the study of a defect in HSE06 (in r2SCAN's lattice) predicts that Te on S's site in Sc4SeS5 [C2/m] has a donor level below the CBM (HSE06) of 0.38 eV and a distance of the deepest charge transition level from the closer band edge, calculated with HSE06 of 0.47 eV. the study of a defect in HSE06 (with r2SCAN+rVV10's lattice and size correction) predicts that an antimony-on-germanium substitution (Sb_Ge) in high-temperature GeS2 has a donor level below the CBM (HSE06) of 1.73 eV, an acceptor transition level of the defect above the valence band maximum (HSE06) of 2.24 eV and a distance of the deepest charge transition level from the closer band edge, calculated with HSE06 of 1.73 eV. the study of a defect in HSE06 (with r2SCAN's lattice and size correction) gives Ir on Sr's site in Sr6Nb2O11 [P1] a donor level below the CBM (HSE06) of 2.36 eV, an acceptor transition level of the defect above the valence band maximum (HSE06) of 2.78 eV and a distance of the deepest charge transition level from the closer band edge, calculated with HSE06 of 2.36 eV. the study of a defect in HSE06 (with r2SCAN+rVV10's lattice and size correction) gives interstitial Zn in Ga4Sb3As [P-43m] a donor level below the CBM (HSE06) of 0.07 eV and a distance of the deepest charge transition level from the closer band edge, calculated with HSE06 of 0.07 eV. the study of a defect in HSE06 (with r2SCAN's lattice and size correction) predicts that a vanadium-on-cadmium substitution in CdSiN2 [#33] has a donor level below the CBM (HSE06) of 0.68 eV and a distance of the deepest charge transition level from the closer band edge, calculated with HSE06 of 0.68 eV. the study of a defect in HSE06 (with r2SCAN's lattice and size correction) predicts that N on Si's site in alpha-Y2Si2O7 [P-1] has a donor level below the CBM (HSE06) of 3.22 eV, an acceptor transition level of the defect above the valence band maximum (HSE06) of 3.33 eV and a distance of the deepest charge transition level from the closer band edge, calculated with HSE06 of 3.22 eV. the study of a defect in HSE06 (with r2SCAN's lattice and size correction) gives a molybdenum-on-silicon substitution (Mo_Si) in BeCdSi2P4 [#82] a donor level below the CBM (HSE06) of 1.76 eV, an acceptor transition level of the defect above the valence band maximum (HSE06) of 1.53 eV and a distance of the deepest charge transition level from the closer band edge, calculated with HSE06 of 0.53 eV. the study of a defect in HSE06 (with r2SCAN's lattice and size correction) predicts that a titanium monovacancy (V_Ti) in TiO2-II [#60] has a donor level below the CBM (HSE06) of 2.61 eV, an acceptor transition level of the defect above the valence band maximum (HSE06) of 1.60 eV and a distance of the deepest charge transition level from the closer band edge, calculated with HSE06 of 1.60 eV. the study of a defect in HSE06 (with r2SCAN's lattice and size correction) predicts that a tantalum-on-zirconium substitution (Ta_Zr) in Zr7O11N2 [#1] has a donor level below the CBM (HSE06) of 0.78 eV, an acceptor transition level of the defect above the valence band maximum (HSE06) of 3.80 eV and a distance of the deepest charge transition level from the closer band edge, calculated with HSE06 of 0.78 eV. a hydrogen-like model (on r2SCAN+rVV10's band mass) predicts that a rhodium-on-magnesium substitution (Rh_Mg) in Mg2Ga2SeS4 [#164] (remark: a hydrogen-like estimate) has a donor level below the CBM (HSE06) of 0.03 eV and a distance of the deepest charge transition level from the closer band edge, calculated with HSE06 of 0.03 eV. the study of a defect in HSE06 (with r2SCAN's lattice and size correction) gives a scandium-on-barium substitution (Sc_Ba) in Ba3W2O9 [#167] a donor level below the CBM (HSE06) of 1.28 eV, an acceptor transition level of the defect above the valence band maximum (HSE06) of 3.80 eV and a distance of the deepest charge transition level from the closer band edge, calculated with HSE06 of 1.28 eV. the study of a defect in HSE06 (with r2SCAN's lattice and size correction) gives Fe on Mg's site in Mg6Se5S [C2/m] a donor level below the CBM (HSE06) of 2.30 eV and a distance of the deepest charge transition level from the closer band edge, calculated with HSE06 of 0.48 eV.